Calculated properties

[harmonic transition-state theory on rev-vdW-DF2] SiH2Cl2(a) → SiH2Cl(a) + Cl(a) on the Si-terminated (111) face of NiSi2 (remark: this method missed its lab check on barriers): base-10 logarithm of the forward reaction rate constant in s⁻¹ at 200 °C = 6.2, base-10 logarithm of the forward reaction rate constant in s⁻¹ at 300 °C = 7.2, base-10 logarithm of the forward reaction rate constant in s⁻¹ at 400 °C = 8.0, log10 k_b (s⁻¹ per site, unit coverages) at 300 °C = -0.2, reactive sticking coefficient at 300 °C (log10) = -5.7
[harmonic transition-state theory on rev-vdW-DF2] reaction SiCl* → Cl* + Si* on Si/Ti-terminated C54-TiSi2(131) (axes a < b < c) (remark: this method missed its lab check on barriers; the saddle is mainly another motion than the bond's breaking): base-10 logarithm of the forward reaction rate constant in s⁻¹ at 200 °C = 12.1, base-10 logarithm of the forward reaction rate constant in s⁻¹ at 300 °C = 12.1, base-10 logarithm of the forward reaction rate constant in s⁻¹ at 400 °C = 12.1, log10 k_b (s⁻¹ per site, unit coverages) at 300 °C = 3.0
[harmonic transition-state theory on RPBE//rev-vdW-DF2] the reaction cyclo[C(C(CH)(CH3))CHCHC(CH3)CHCH]* → cyclo[C(C(CH)(CH3))CHCHC(CH2)CHCH]* + H* on Ru(10-11): base-10 logarithm of the forward reaction rate constant in s⁻¹ at 200 °C = 10.3, base-10 logarithm of the forward reaction rate constant in s⁻¹ at 300 °C = 10.7, base-10 logarithm of the forward reaction rate constant in s⁻¹ at 400 °C = 11.0, log10 k_b (s⁻¹ per site, unit coverages) at 300 °C = 7.1
[harmonic transition-state theory on rev-vdW-DF2] CH3O(a) → HCHO(a) + H(a) on the Al-terminated (110) face of Al3Ti (remark: this method missed its lab check on barriers): base-10 logarithm of the forward reaction rate constant in s⁻¹ at 200 °C = -1.4, base-10 logarithm of the forward reaction rate constant in s⁻¹ at 300 °C = 0.9, base-10 logarithm of the forward reaction rate constant in s⁻¹ at 400 °C = 2.6, log10 k_b (s⁻¹ per site, unit coverages) at 300 °C = 8.3
[harmonic transition-state theory on optB88-vdW//rev-vdW-DF2] reaction AlH(Me-amd)* → Al(Me-amd)* + H* on Al/Ir-terminated IrAl(110), Me-amd: N,N'-dimethylacetamidinate (remark: the same calculation in rev-vdW-DF2 missed its lab check on barriers; a bond is so stretched that an adsorbate may be little more than its pieces): base-10 logarithm of the forward reaction rate constant in s⁻¹ at 200 °C = 11.4, base-10 logarithm of the forward reaction rate constant in s⁻¹ at 300 °C = 11.8, base-10 logarithm of the forward reaction rate constant in s⁻¹ at 400 °C = 12.0
[harmonic transition-state theory on optB88-vdW//rev-vdW-DF2] the reaction MoF6* + H* → MoF5* + HF* on Mo(111) (remark: the same calculation in rev-vdW-DF2 missed its lab check on barriers; only an estimate, as no saddle converged; further bonds break past the saddle): log10 of the forward reaction rate per site in s⁻¹ at unit coverages and 200 °C = 8.5, log10 of the forward reaction rate per site in s⁻¹ at unit coverages and 300 °C = 8.9, log10 of the forward reaction rate per site in s⁻¹ at unit coverages and 400 °C = 9.3, log10 k_b (s⁻¹ per site, unit coverages) at 300 °C = 5.8
[harmonic transition-state theory on rev-vdW-DF2] *Ta(CH3)3Cl + *AlH(CH3)2Cl → *TaH(CH3)3Cl + *Al(CH3)2Cl on Al-terminated Al3Ta(110) (remark: this method missed its lab check on barriers): log10 of the forward reaction rate per site in s⁻¹ at unit coverages and 200 °C = 1.1, log10 of the forward reaction rate per site in s⁻¹ at unit coverages and 300 °C = 2.9, log10 of the forward reaction rate per site in s⁻¹ at unit coverages and 400 °C = 4.2, log10 k_b (s⁻¹ per site, unit coverages) at 300 °C = 3.4
[harmonic transition-state theory on r2SCAN+rVV10//rev-vdW-DF2] reaction Cu(dmap)2* + H* → Cu(dmap)* + Hdmap* on Al-terminated θ-CuAl2(001), Hdmap: 1-dimethylamino-2-propanol, dmap: 1-dimethylamino-2-propoxide (remark: the same calculation in rev-vdW-DF2 missed its lab check on barriers; an earlier saddle may be higher): log10 of the forward reaction rate per site in s⁻¹ at unit coverages and 200 °C = 1.0, log10 of the forward reaction rate per site in s⁻¹ at unit coverages and 300 °C = 3.1, log10 of the forward reaction rate per site in s⁻¹ at unit coverages and 400 °C = 4.5, log10 k_b (s⁻¹ per site, unit coverages) at 300 °C = 2.9
[harmonic transition-state theory on optB88-vdW//rev-vdW-DF2] reaction Rh(C2H4)2(Cp)* → Rh(C2H4)(Cp)* + C2H4* on Rh(111) precovered with 5.1 H per nm², 1.57 nm² of surface per periodic cell (remark: the same calculation in rev-vdW-DF2 missed its lab check on clean surfaces' barriers; a lower path, on which other bonds change too, may exist; only an estimate, as no saddle converged; may be too fast, as any rise to the separated fragments isn't counted): base-10 logarithm of the forward reaction rate constant in s⁻¹ at 200 °C = 4.6, base-10 logarithm of the forward reaction rate constant in s⁻¹ at 300 °C = 6.5, base-10 logarithm of the forward reaction rate constant in s⁻¹ at 400 °C = 7.9
[harmonic transition-state theory on r2SCAN+rVV10//rev-vdW-DF2] dissociation of adsorbed CH3Cl into adsorbed CH3 and an adsorbed Cl atom on Si-terminated PtSi(011) (axes b < a < c) (remark: the same calculation in rev-vdW-DF2 missed its lab check on barriers): base-10 logarithm of the forward reaction rate constant in s⁻¹ at 200 °C = 8.5, base-10 logarithm of the forward reaction rate constant in s⁻¹ at 300 °C = 9.2, base-10 logarithm of the forward reaction rate constant in s⁻¹ at 400 °C = 9.7, log10 k_b (s⁻¹ per site, unit coverages) at 300 °C = -16.1, reactive sticking coefficient at 300 °C (log10) = -2.0
[harmonic transition-state theory on RPBE//rev-vdW-DF2] the reaction HCHO* → HCO* + H* on Ir(111) precovered with 3.9 CH per nm², 1.03 nm² cell (remark: the saddle is mainly another motion than the bond's breaking): base-10 logarithm of the forward reaction rate constant in s⁻¹ at 200 °C = 11.2, base-10 logarithm of the forward reaction rate constant in s⁻¹ at 300 °C = 11.4, base-10 logarithm of the forward reaction rate constant in s⁻¹ at 400 °C = 11.6, log10 k_b (s⁻¹ per site, unit coverages) at 300 °C = 5.3
[harmonic transition-state theory on RPBE//rev-vdW-DF2] the reaction Mo((CH3)3CN)* → Mo* + (CH3)3CN* on Mo/Si-terminated tetragonal MoSi2(110) (remark: the saddle is mainly another motion than the bond's breaking): base-10 logarithm of the forward reaction rate constant in s⁻¹ at 200 °C = 5.6, base-10 logarithm of the forward reaction rate constant in s⁻¹ at 300 °C = 6.7, base-10 logarithm of the forward reaction rate constant in s⁻¹ at 400 °C = 7.4, log10 k_b (s⁻¹ per site, unit coverages) at 300 °C = 7.3
[harmonic transition-state theory on r2SCAN+rVV10//rev-vdW-DF2] the reaction Ta((CH3)3CN)* → TaN* + CH3C(CH3)CH3* on N-terminated ε-TaN(10-11) (remark: the same calculation in rev-vdW-DF2 missed its lab check on barriers; a lower path, on which other bonds change too, may exist; the barrier may be too low, as DFT didn't follow the whole path): base-10 logarithm of the forward reaction rate constant in s⁻¹ at 200 °C = -0.6, base-10 logarithm of the forward reaction rate constant in s⁻¹ at 300 °C = 1.9, base-10 logarithm of the forward reaction rate constant in s⁻¹ at 400 °C = 3.6, log10 k_b (s⁻¹ per site, unit coverages) at 300 °C = -5.6
[harmonic transition-state theory on r2SCAN+rVV10//rev-vdW-DF2] the reaction Al(CH3)3F* → Al(CH3)3* + F* on W(110) (remark: the same calculation in rev-vdW-DF2 missed its lab check on barriers; a pose with a barely broken bond is lower; only an estimate, as no saddle converged): base-10 logarithm of the forward reaction rate constant in s⁻¹ at 200 °C = 13.0, base-10 logarithm of the forward reaction rate constant in s⁻¹ at 300 °C = 13.1, base-10 logarithm of the forward reaction rate constant in s⁻¹ at 400 °C = 13.1
[harmonic transition-state theory on RPBE//rev-vdW-DF2] *COOH → *CO2 + *H over Ni(111): base-10 logarithm of the forward reaction rate constant in s⁻¹ at 200 °C = 4.8, base-10 logarithm of the forward reaction rate constant in s⁻¹ at 300 °C = 6.3, base-10 logarithm of the forward reaction rate constant in s⁻¹ at 400 °C = 7.4, log10 k_b (s⁻¹ per site, unit coverages) at 300 °C = -1.7
[harmonic transition-state theory on rev-vdW-DF2] RhCl(CO)2* + SiCl3* → Rh(CO)2* + SiCl4* on Si-terminated RhSi(011) (MnP-type, b < a < c) (remark: this method missed its lab check on barriers; the path may rise further; only an estimate, as no saddle converged): log10 of the forward reaction rate per site in s⁻¹ at unit coverages and 200 °C = 6.0, log10 of the forward reaction rate per site in s⁻¹ at unit coverages and 300 °C = 7.5, log10 of the forward reaction rate per site in s⁻¹ at unit coverages and 400 °C = 8.6, log10 k_b (s⁻¹ per site, unit coverages) at 300 °C = 13.1